HF<sub>2</sub>⁻ attack on Si(OH)<sub>3</sub>-OH in aqueous solution with Si–O bond cleavage, 1 further explicit water, etchant at 1 mol/L, associative path | ωB97M-V/C-PCM//B3LYP-D4 (remark: this method missed its lab check; with so few waters the separated reactants lie too high, so the etchant seems too reactive) | Gibbs energy of activation at 25 °C taken as the largest increase from the reactants or any preceding minimum: 37.6 kJ/mol | log₁₀(k<sub>TST</sub>/s⁻¹) per bond (25 °C, [etchant] = 1 M): 6.2
Ge-H bond oxidation by H<sub>2</sub>O<sub>2</sub> in water (SiGe cluster model Ge(GeH<sub>3</sub>)<sub>2</sub>(SiH<sub>3</sub>)-H), oxidation in a single elementary step, 1 molar etchant, 3 more waters included explicitly | r2SCAN-D4/SMD//B3LYP-D4 (remark: this method missed its lab check; B3LYP-D4 and ωB97M-V disagree, so the saddle may be misplaced; ωB97M-V's barriers for Ge and SiGe are far above those from measured etch rates) | Gibbs energy of activation at 25 °C taken as the largest increase from the reactants or any preceding minimum: 82.9 kJ/mol | log₁₀(k<sub>TST</sub>/s⁻¹) per bond (25 °C, [etchant] = 1 M): -1.7
breaking of the Si-O bond in a cluster model of SiO<sub>2</sub>, Si(OSiH<sub>3</sub>)(OH)<sub>2</sub>-OH, by HF with H<sub>3</sub>O⁺ participation in the aqueous phase, with 3 extra water molecules treated explicitly, 1 mol L⁻¹ preassembled etchant, via an associative pathway | ωB97M-V/C-PCM//B3LYP-D4 (remark: this method missed its lab check) | Gibbs energy of activation at 25 °C taken as the largest increase from the reactants or any preceding minimum: 72.3 kJ/mol | log10 of the pseudo-first-order Eyring rate constant per bond in s⁻¹ at 25 °C and 1 mol/L preassociated etchant: 0.1
the aqueous oxidation of the Si-Si bond of SiF3-SiH3 (a cluster model of silicon) by HO2⁻, 3 further explicit waters, etchant at 1 mol/L, an alternative to the lowest path found, multistep oxidation | LC-ωPBE-D3(BJ)/SMD//B3LYP-D4 (remark: this method missed its lab check) | Gibbs energy of activation at 25 °C taken as the largest increase from the reactants or any preceding minimum: 70.8 kJ/mol
the aqueous cleavage of the Si-N bond of Si(NHSiH3)2(NH2)-NHSiH3 (a cluster model of silicon nitride) by OH⁻, 3 further explicit waters, etchant at 1 mol/L, associative path | ωB97M-V/SMD//B3LYP-D4 (remark: this method missed its lab check; ωB97M-V's Si-N barriers are far below those from measured etch rates) | Gibbs energy of activation at 25 °C taken as the largest increase from the reactants or any preceding minimum: 55.1 kJ/mol | log₁₀(k<sub>TST</sub>/s⁻¹) per bond (25 °C, [etchant] = 1 M): 3.1 | dilute-limit log k at 25 °C (k = second-order Eyring rate constant per bond in M⁻¹ s⁻¹): 3.1
Ge-H bond breaking in GeH<sub>3</sub>-H (etchant: HF, solvent: water), 3 additional explicit water molecules, 1 M etchant, direct pathway without adduct formation | r2SCAN-D4/SMD//B3LYP-D4 (remark: this method missed its lab check; ωB97M-V's barriers for Ge and SiGe are far above those from measured etch rates) | Gibbs energy of activation at 25 °C taken as the largest increase from the reactants or any preceding minimum: 125.4 kJ/mol | log₁₀(k<sub>TST</sub>/s⁻¹) per bond (25 °C, [etchant] = 1 M): -9.2
aqueous cleavage of the Si-O bond of Si(CH2Cl)(OH)2-OSiH3 (a cluster model of a low-k film or a silane's monolayer) by F⁻, 3 added explicit waters, c(etchant) = 1 mol/L, along the associative path | PBE0-D3(BJ)/SMD//B3LYP-D4 (remark: this method missed its lab check) | Gibbs energy of activation at 25 °C taken as the largest increase from the reactants or any preceding minimum: 63.8 kJ/mol | log₁₀(k<sub>TST</sub>/s⁻¹) per bond (25 °C, [etchant] = 1 M): 1.6
the aqueous cleavage of the In-O bond of In(OH)2(H2O)-OZn(OH)(H2O)2 (a cluster model of an oxide of In, Ga, Zn or Sn, such as IGZO or ITO) by acid hydrolysis with H3O⁺, 3 further explicit waters, etchant at 1 mol/L, hydrolysis | ωB97M-V/SMD//B3LYP-D4 (remark: this method missed its lab check; the metal has fewer neighbors than in many solids, so may react far more easily than its film; the metal may hold too few waters; ωB97M-V's barriers on metals are below measured ones; forms with a further bridge, which can be much lower, were left out) | Gibbs energy of activation at 25 °C taken as the largest increase from the reactants or any preceding minimum: 48.7 kJ/mol | log₁₀(k<sub>TST</sub>/s⁻¹) per bond (25 °C, [etchant] = 1 M): 4.3
HF-assisted Si-O hydrolysis step in aqueous etching of SiO<sub>2</sub> (modeled by the Si(OH)F<sub>2</sub>-OSiH<sub>3</sub> cluster), 3 added explicit waters, c(etchant) = 1 mol/L, along the associative path | LC-ωPBE-D3(BJ)/SMD//B3LYP-D4 (remark: this method missed its lab check) | Gibbs energy of activation at 25 °C taken as the largest increase from the reactants or any preceding minimum: 55.0 kJ/mol | log₁₀(k<sub>TST</sub>/s⁻¹) per bond (25 °C, [etchant] = 1 M): 3.2
Ge–Ge scission by F⁻ in aqueous media (germanium modeled as the GeF<sub>3</sub>–GeH<sub>3</sub> cluster), 3 added explicit waters, c(etchant) = 1 mol/L, associative path instead of the lowest path located | ωB97M-V/C-PCM//B3LYP-D4 (remark: this method missed its lab check; rough, as a constrained structure stands in for a saddle; ωB97M-V's barriers for Ge and SiGe are far above those from measured etch rates) | Gibbs energy of activation at 25 °C taken as the largest increase from the reactants or any preceding minimum: 141.3 kJ/mol
aqueous cleavage of the Si-F bond of Si(OH)3-F by water (helped by NH4⁺), 3 added explicit waters, c(etchant) = 1 mol/L, associative path instead of the lowest path located | DLPNO-CCSD(T)/CBS//B3LYP-D4 plus ωB97M-V/SMD solvation (remark: this method missed its lab check) | Gibbs energy of activation at 25 °C taken as the largest increase from the reactants or any preceding minimum: 97.5 kJ/mol
wet-etch reaction in which aqueous F⁻ breaks the Ge-H bond of a Ge(GeH<sub>3</sub>)<sub>2</sub>(SiH<sub>3</sub>)-H cluster modeling SiGe, 3 additional explicit water molecules, 1 M etchant, direct pathway without adduct formation | ωB97M-V/C-PCM//B3LYP-D4 (remark: this method missed its lab check; ωB97M-V's barriers for Ge and SiGe are far above those from measured etch rates) | Gibbs energy of activation at 25 °C taken as the largest increase from the reactants or any preceding minimum: 176.3 kJ/mol | log₁₀(k<sub>TST</sub>/s⁻¹) per bond (25 °C, [etchant] = 1 M): -18.1
Si–O bond cleavage in SiF<sub>3</sub>-OSiH<sub>3</sub> (a cluster model of SiO<sub>2</sub>) by H<sub>3</sub>PO<sub>4</sub> in aqueous solution, 3 added explicit waters, c(etchant) = 1 mol/L, along the associative path | r2SCAN-D4/SMD//B3LYP-D4 (remark: this method missed its lab check) | Gibbs energy of activation at 25 °C taken as the largest increase from the reactants or any preceding minimum: 42.1 kJ/mol | log₁₀(k<sub>TST</sub>/s⁻¹) per bond (25 °C, [etchant] = 1 M): 5.4
the aqueous cleavage of the Si-O bond of Si(OH)3-OSi(OH)3 (a cluster model of SiO2) by H3PO4 with H3O⁺, 3 further explicit waters, etchant at 1 mol/L, its parts already together, associative path | ωB97M-V/C-PCM//B3LYP-D4 (remark: this method missed its lab check) | Gibbs energy of activation at 25 °C taken as the largest increase from the reactants or any preceding minimum: 65.2 kJ/mol | log10 of the pseudo-first-order Eyring rate constant per bond in s⁻¹ at 25 °C and 1 mol/L preassociated etchant: 1.4
silicon–hydrogen bond cleavage by the HF<sub>2</sub>⁻ ion in water for silicon modeled as a SiH<sub>2</sub>(SiH<sub>3</sub>)-H cluster, 3 added explicit waters, c(etchant) = 1 mol/L, along the associative path | ωB97M-V/SMD//B3LYP-D4 (remark: this method missed its lab check) | Gibbs energy of activation at 25 °C taken as the largest increase from the reactants or any preceding minimum: 72.4 kJ/mol | log₁₀(k<sub>TST</sub>/s⁻¹) per bond (25 °C, [etchant] = 1 M): 0.1 | dilute-limit log k at 25 °C (k = second-order Eyring rate constant per bond in M⁻¹ s⁻¹): 0.1
rupture of the Si–N bond of SiF<sub>3</sub>-N(SiH<sub>3</sub>)<sub>2</sub> (a model cluster for silicon nitride) by a water molecule with the aid of ethane-1,2-diamine in aqueous solution, 3 added explicit waters, c(etchant) = 1 mol/L, associative path instead of the lowest path located | ωB97M-V/C-PCM//B3LYP-D4 (remark: this method missed its lab check; ωB97M-V's Si-N barriers are far below those from measured etch rates) | Gibbs energy of activation at 25 °C taken as the largest increase from the reactants or any preceding minimum: 48.1 kJ/mol
aqueous-phase Si–H hydrolysis of SiH<sub>2</sub>F-H by H2O, neat H₂O, associative path, 3 added explicit H₂O | ωB97M-V/SMD//B3LYP-D4 (remark: this method missed its lab check) | Gibbs energy of activation at 25 °C taken as the largest increase from the reactants or any preceding minimum: 73.7 kJ/mol | decadic logarithm of the Eyring–Polanyi rate per bond in s⁻¹ at 25 °C in neat water: -0.1
the aqueous cleavage of the V-O bond of VO(OH)2-OVO(OH)2 (a cluster model of V2O5) by HF2⁻, 3 further explicit waters, etchant at 1 mol/L, a path on which the metal first binds the new group | LC-ωPBE-D3(BJ)/SMD//B3LYP-D4 (remark: this method missed its lab check; the metal has fewer neighbors than in many solids, so may react far more easily than its film; the metal may hold too few waters; ωB97M-V's barriers on metals are below measured ones; forms with a further bridge, which can be much lower, were left out) | Gibbs energy of activation at 25 °C taken as the largest increase from the reactants or any preceding minimum: 47.8 kJ/mol | log₁₀(k<sub>TST</sub>/s⁻¹) per bond (25 °C, [etchant] = 1 M): 4.4
Ge-O bond breaking by H<sub>2</sub>O<sub>2</sub>(aq), without O-O scission, in GeO<sub>2</sub> modeled as a Ge(OH)<sub>3</sub>-OGeH<sub>3</sub> cluster, 3 added explicit waters, c(etchant) = 1 mol/L, along the associative path | ωB97M-V/SMD//B3LYP-D4 (remark: this method missed its lab check) | Gibbs energy of activation at 25 °C taken as the largest increase from the reactants or any preceding minimum: 55.4 kJ/mol | log₁₀(k<sub>TST</sub>/s⁻¹) per bond (25 °C, [etchant] = 1 M): 3.1 | dilute-limit log k at 25 °C (k = second-order Eyring rate constant per bond in M⁻¹ s⁻¹): 3.1
SiH<sub>2</sub>(OH)-SiH<sub>2</sub>OH + HO<sub>2</sub>⁻ reaction in water (Si–Si bond oxidation, silicon cluster model), explicit solvation by 3 extra waters, 1 molar etchant, oxidation in more than one elementary step | ωB97M-V/SMD//B3LYP-D4 (remark: this method missed its lab check) | Gibbs energy of activation at 25 °C taken as the largest increase from the reactants or any preceding minimum: 32.3 kJ/mol | log₁₀(k<sub>TST</sub>/s⁻¹) per bond (25 °C, [etchant] = 1 M): 7.1 | dilute-limit log k at 25 °C (k = second-order Eyring rate constant per bond in M⁻¹ s⁻¹): 9.9
Ti–O bond cleavage in Ti(OH)<sub>3</sub>-OTi(OH)<sub>3</sub> (a cluster model of TiO<sub>2</sub>) by Cl⁻ in aqueous solution, 3 additional explicit water molecules, 1 M etchant, alternative to the lowest pathway found, incoming group binds to the metal first | ωB97M-V/SMD//B3LYP-D4 (remark: this method missed its lab check; the metal has fewer neighbors than in many solids, so may react far more easily than its film; the metal may hold too few waters; ωB97M-V's barriers on metals are below measured ones; forms with a further bridge, which can be much lower, were left out) | Gibbs energy of activation at 25 °C taken as the largest increase from the reactants or any preceding minimum: 61.7 kJ/mol
reaction of HF with the Si native oxide cluster model Si(OSiH<sub>3</sub>)(SiH<sub>3</sub>)<sub>2</sub>-H in water, breaking the Si–H bond, 3 added explicit waters, c(etchant) = 1 mol/L, along the associative path | DLPNO-CCSD(T)/CBS//B3LYP-D4 plus ωB97M-V/SMD solvation (remark: this method missed its lab check) | Gibbs energy of activation at 25 °C taken as the largest increase from the reactants or any preceding minimum: 84.8 kJ/mol | log₁₀(k<sub>TST</sub>/s⁻¹) per bond (25 °C, [etchant] = 1 M): -2.1
aqueous reaction of the F⁻ ion with SiF<sub>3</sub>-OB(OH)<sub>2</sub> (a cluster representing borosilicate glass) that breaks the Si-O bond, 3 added explicit waters, c(etchant) = 1 mol/L, along the associative path | DLPNO-CCSD(T)/CBS//B3LYP-D4 plus ωB97M-V/SMD solvation (remark: this method missed its lab check) | Gibbs energy of activation at 25 °C taken as the largest increase from the reactants or any preceding minimum: 51.2 kJ/mol | log₁₀(k<sub>TST</sub>/s⁻¹) per bond (25 °C, [etchant] = 1 M): 3.8
aqueous-phase hydrolysis of the Si-N linkage by water in the Si(CH<sub>2</sub>SiH<sub>3</sub>)(OH)<sub>2</sub>-NHSiH<sub>3</sub> cluster representing SiCN, +3 explicit H2O, pure H2O, direct, no adduct | ωB97M-V/C-PCM//B3LYP-D4 (remark: this method missed its lab check; ωB97M-V's Si-N barriers are far below those from measured etch rates) | Gibbs energy of activation at 25 °C taken as the largest increase from the reactants or any preceding minimum: 103.6 kJ/mol | decadic logarithm of the Eyring–Polanyi rate per bond in s⁻¹ at 25 °C in neat water: -5.4
aqueous-phase Si–N bond cleavage by H2O in the silicon nitride model cluster Si(OH)<sub>3</sub>-NHSiF<sub>3</sub>, neat H₂O, associative path, 3 added explicit H₂O | LC-ωPBE-D3(BJ)/SMD//B3LYP-D4 (remark: this method missed its lab check; ωB97M-V's Si-N barriers are far below those from measured etch rates) | Gibbs energy of activation at 25 °C taken as the largest increase from the reactants or any preceding minimum: 85.3 kJ/mol | decadic logarithm of the Eyring–Polanyi rate per bond in s⁻¹ at 25 °C in neat water: -2.1
the aqueous cleavage of the Al-O bond of Al(OH)2(H2O)-OSi(OH)3 (a cluster model of a silicate of Al) by HF, 3 further explicit waters, etchant at 1 mol/L, a path on which the metal first binds the new group | ωB97M-V/SMD//B3LYP-D4 (remark: this method missed its lab check; the metal has fewer neighbors than in many solids, so may react far more easily than its film; the metal may hold too few waters; ωB97M-V's barriers on metals are below measured ones; forms with a further bridge, which can be much lower, were left out) | Gibbs energy of activation at 25 °C taken as the largest increase from the reactants or any preceding minimum: 41.6 kJ/mol | log₁₀(k<sub>TST</sub>/s⁻¹) per bond (25 °C, [etchant] = 1 M): 5.5
aqueous-phase hydrolysis of the Si-C linkage by water in the Si(NH<sub>2</sub>)<sub>3</sub>-CH<sub>2</sub>SiH<sub>3</sub> cluster representing SiCN, neat H₂O, associative path, 3 added explicit H₂O | PBE0-D3(BJ)/SMD//B3LYP-D4 (remark: this method missed its lab check; probably overstates the barrier, as another protonated group would leave first) | Gibbs energy of activation at 25 °C taken as the largest increase from the reactants or any preceding minimum on or off the reaction path: 130.5 kJ/mol | decadic logarithm of the Eyring–Polanyi rate per bond in s⁻¹ at 25 °C in neat water: -10.1
the aqueous cleavage of the Ga-P bond of Ga(OH)2(H2O)-PH2 (a cluster model of GaP) by acid hydrolysis with H3O⁺, 2 further explicit waters, etchant at 1 mol/L, hydrolysis | ωB97M-V/C-PCM//B3LYP-D4 (remark: this method missed its lab check; the metal has fewer neighbors than in many solids, so may react far more easily than its film; the metal may hold too few waters; ωB97M-V's barriers on metals are below measured ones) | Gibbs energy of activation at 25 °C taken as the largest increase from the reactants or any preceding minimum: 72.1 kJ/mol | log₁₀(k<sub>TST</sub>/s⁻¹) per bond (25 °C, [etchant] = 1 M): 0.2
aqueous cleavage of the Si-O bond of SiH-O at a corner of the cage Si4O6, whose other corners bear H (a cluster model of hydrogen silsesquioxane) by water, +3 explicit H2O, pure H2O, associative, not the lowest path found | LC-ωPBE-D3(BJ)/SMD//B3LYP-D4 (remark: this method missed its lab check; rough, as a constrained structure stands in for a saddle) | Gibbs energy of activation at 25 °C taken as the largest increase from the reactants or any preceding minimum: 59.7 kJ/mol
the aqueous cleavage of the Si-O bond of SiH2(SiH3)-OH (a cluster model of silicon) by HF with H3O⁺, 3 further explicit waters, etchant at 1 mol/L, its parts already together, associative path | DLPNO-CCSD(T)/CBS//B3LYP-D4 plus ωB97M-V/SMD solvation (remark: this method missed its lab check) | Gibbs energy of activation at 25 °C taken as the largest increase from the reactants or any preceding minimum: 55.4 kJ/mol | log10 of the pseudo-first-order Eyring rate constant per bond in s⁻¹ at 25 °C and 1 mol/L preassociated etchant: 3.1
water-induced Si–Cl bond scission in the Si(SiH<sub>3</sub>)<sub>3</sub>–Cl cluster model of post-halogen-etch Si in aqueous media, neat H₂O, associative path, 3 added explicit H₂O | ωB97M-V/C-PCM//B3LYP-D4 (remark: this method missed its lab check) | Gibbs energy of activation at 25 °C taken as the largest increase from the reactants or any preceding minimum: 28.9 kJ/mol | decadic logarithm of the Eyring–Polanyi rate per bond in s⁻¹ at 25 °C in neat water: 7.7
Ge–Ge scission by HF in aqueous media (germanium modeled as the Ge(GeH<sub>3</sub>)<sub>2</sub>(OH)–GeH<sub>3</sub> cluster), 3 additional explicit water molecules, 1 M etchant, direct pathway without adduct formation | LC-ωPBE-D3(BJ)/SMD//B3LYP-D4 (remark: this method missed its lab check; ωB97M-V's barriers for Ge and SiGe are far above those from measured etch rates) | Gibbs energy of activation at 25 °C taken as the largest increase from the reactants or any preceding minimum: 154.5 kJ/mol | log₁₀(k<sub>TST</sub>/s⁻¹) per bond (25 °C, [etchant] = 1 M): -14.3